Computed values

crystal & space group & theory & result \\
\hline
Ba₂Ag₂S₃ & C2/m & r2SCAN+SOC & valence-band spin-splitting energy 0.00 meV; α (VB spin splitting) 0.00 eV Å; CB spin splitting 0.00 meV; spin-splitting parameter α of the conduction band 0.00 eV Å \\
SrMgI₄ & P2/m & r2SCAN+SOC & valence-band spin-splitting energy 0.00 meV; α (VB spin splitting) 0.00 eV Å; CB spin splitting 0.00 meV; spin-splitting parameter α of the conduction band 0.00 eV Å \\
SrSiF₆ & R3̄ & r2SCAN+SOC & valence-band spin-splitting energy 0.00 meV; α (VB spin splitting) 0.00 eV Å; CB spin splitting 0.00 meV; spin-splitting parameter α of the conduction band 0.00 eV Å \\
BiScS3 & P21/m & r2SCAN+SOC & valence-band spin-splitting energy 0.00 meV; α (VB spin splitting) 0.00 eV Å; CB spin splitting 0.00 meV; spin-splitting parameter α of the conduction band 0.00 eV Å \\
K₂Sn₂Si₂O₇ & P3̄m1 & r2SCAN+SOC & valence-band spin-splitting energy 0.00 meV; α (VB spin splitting) 0.00 eV Å; CB spin splitting 0.00 meV; spin-splitting parameter α of the conduction band 0.00 eV Å \\
C₂H₁₁N₂O₄P & P2₁/c & r2SCAN+SOC & valence-band spin-splitting energy 0.00 meV; α (VB spin splitting) 0.00 eV Å; CB spin splitting 0.00 meV; spin-splitting parameter α of the conduction band 0.00 eV Å \\
3R-MoS₂ & R3m & r2SCAN+SOC & valence-band spin-splitting energy 0.00 meV; CB spin splitting 54 meV \\
RbScS2 & R-3m & r2SCAN+SOC & valence-band spin-splitting energy 0.00 meV; α (VB spin splitting) 0.00 eV Å; CB spin splitting 0.00 meV; spin-splitting parameter α of the conduction band 0.00 eV Å \\
ordered BaSe₀.₇₅S₀.₂₅ & Pmmm & r2SCAN+SOC & valence-band spin-splitting energy 0.00 meV; α (VB spin splitting) 0.00 eV Å; CB spin splitting 0.00 meV; spin-splitting parameter α of the conduction band 0.00 eV Å \\
antifluorite Na₂O & - & r2SCAN+SOC & valence-band spin-splitting energy 0.00 meV; α (VB spin splitting) 0.00 eV Å; CB spin splitting 0.00 meV; spin-splitting parameter α of the conduction band 0.00 eV Å \\
NaBC₄N₄ & Fd3̄m & r2SCAN+SOC & valence-band spin-splitting energy 0.00 meV; α (VB spin splitting) 0.00 eV Å; CB split-off energy 0.010 eV; CB spin splitting 0.00 meV; spin-splitting parameter α of the conduction band 0.00 eV Å \\
RbS₃ & P1̄ & r2SCAN+SOC & valence-band spin-splitting energy 0.00 meV; α (VB spin splitting) 0.00 eV Å; CB spin splitting 0.00 meV; spin-splitting parameter α of the conduction band 0.00 eV Å \\
CsCaI2Br & P4/mmm & r2SCAN+SOC & valence-band spin-splitting energy 0.00 meV; α (VB spin splitting) 0.00 eV Å; CB spin splitting 0.00 meV; spin-splitting parameter α of the conduction band 0.00 eV Å \\
Ca3Ta2O8 & I41/a & r2SCAN+SOC & valence-band spin-splitting energy 0.00 meV; α (VB spin splitting) 0.00 eV Å; CB spin splitting 0.00 meV; spin-splitting parameter α of the conduction band 0.00 eV Å \\
moschelite (HgI) & - & r2SCAN+SOC & valence-band spin-splitting energy 0.00 meV; α (VB spin splitting) 0.00 eV Å; CB spin splitting 0.00 meV; spin-splitting parameter α of the conduction band 0.00 eV Å \\
Li₂AgAsS₄ & I4̄2m & r2SCAN+SOC & valence-band spin-splitting energy 15 meV; CB spin splitting 0.00 meV \\